Simulation summary

PBE+D3(BJ) run on Mo2ReS8W (Imm2), +1.6% biaxial strain in the (010) plane finished: longest distance from Mo to its first shell of neighbours = 2.410 Å, strain normal to the (010) plane = -0.667 %
DFT-PBE run on ordered Mo0.5W0.5O3 (P4/mmm), +1.5% biaxial strain in the (001) plane finished: strain normal to the (001) plane = -0.222 %
LDA+SOC run on Au3RbSe2 (P-3m1), +3.6% biaxial strain in the (0001) plane finished: hole mass (harmonic mean over directions) = 0.453 m_e
PET-OMat-S (machine-learned potential) run on Li2Cu2WS4 (I-42m) (remark: without LO-TO splitting) finished: top optical phonon = 470 cm⁻¹
DFT-PBEsol run on GaInNSb (P3m1), -3% biaxial strain in the (0001) plane, other dimensions held finished: mean distance to the nearest neighbour = 2.151 Å, shortest distance from Sb to its first shell of neighbours = 2.542 Å, longest distance from Sb to its first shell of neighbours = 2.827 Å
SevenNet-l3i5 (machine-learned potential) run on ThCr2Si2-type As2BaPd2, started as I4/mmm finished: energy of formation = -0.77 eV per atom
SevenNet-0 (machine-learned potential) run on LiNbS2 (P3m1) finished: energy of formation = -1.15 eV per atom
PW91 run on CdPt (R-3m) finished: density of states within about 0.2 eV of the Fermi level = 0.518 states/eV per atom, mean Fermi velocity = 7.176 10⁵ m/s
DFT-r2SCAN run on Ru2TaTi (P4/mmm), at 8 GPa finished: lowest optical phonon at the zone centre (negative if imaginary) = 139.6 cm⁻¹
DFT-PBEsol run on C5Ge3Pb8 (Pm), at 10 GPa finished: volume = 18.4 Å³ per atom
DFT-PBEsol run on α-cadmium indium selenide, +6.75% shear strain between [110] and [001] finished: lowest optical phonon at the zone centre (negative if imaginary) = 48.52 cm⁻¹
GW (G0W0@PBE) run on BC2N (P2221), -1% uniaxial strain along [001] finished: calculated band gap = 3.44 eV [expt.: unstrained BC2N (phase not stated): band gap 2.0 eV]
DFT-PBEsol run on SnZn2O3 (Immm) finished: density = 6.931 g/cm³, mean distance to the nearest neighbour = 2.117 Å, lattice constant a = 3.102 Å, lattice constant b = 4.701 Å, lattice constant c = 9.776 Å, mean distance from the Sn site to its 6 nearest neighbours = 2.439 Å
MACE-MPA-0 (machine-learned potential) run on Y2Al3N5 (I4/mmm) finished: energy of formation = -1.16 eV per atom
WC run on S5SeZn6 (P3m1) finished: calculated smallest direct gap = 1.547 eV
MACE-MPA-0 (machine-learned potential) run on ordered GeS0.8Se0.2 (Immm) (remark: without LO-TO splitting) finished: top optical phonon = 237 cm⁻¹
DFT-r2SCAN run on Au3LuPtZr (Cm), at 4 GPa finished: density of states at the Fermi level = 0.334 states/eV per atom
GFN1-xTB (tight binding) run on ordered Si0.5Sn0.5 (F-43m) (remark: without LO-TO splitting) finished: top optical phonon = 360 cm⁻¹
DFT-PBEsol run on alpha-aluminum trihydride, -0.8% biaxial strain in the (0001) plane finished: mean electron mass = 0.32 electron masses
PBE+D3(BJ) run on dibismuth tritelluride (Bi2Te3) (R-3m), +1.6% biaxial strain in the (0001) plane, other dimensions held finished: lowest optical phonon at the zone centre (negative if imaginary) = 39.91 cm⁻¹
DFT-PBEsol run on WTi2VO8 (Pmmm), -1.5% uniaxial strain along [100] finished: net moment = 0.15 μB per atom
LAK run on O6SnSr2Zr (P4/mcc) (remark: doubtful: it includes the strain energy of another functional's geometry) finished: energy relative to the I4/m order = 7.605 meV/atom
DFT-HSE06 run on ordered Sn0.5Ge0.5Se, two-dimensional crystal finished: calculated band gap = 1.51 eV
DFT-PBEsol run on O12Pb2SnSr2Ti2Zr (I4mm) (remark: doubtful) finished: mean electron mass = 0.72 electron masses